LAK run on CoNiAs2 (Pmma) (remark: doubtful: it includes the strain energy of another functional's geometry) finished: ΔHf = -0.1 eV per atom
GGA-PBE run on 2H-CuAlO2 (No. 194), (11-20)-oriented surface, 4.3 Å thick film finished: valence band maximum below the vacuum level = 4.7 eV